Calculated properties

1. tetragonal ordered Hf0.5Ti0.5O2 (I4_1md, tetragonal): DFT-PBE energy of mixing ΔE_mix (reference states: TiO2 and HfO2, both in space group P42/mnm) 16.82 meV/atom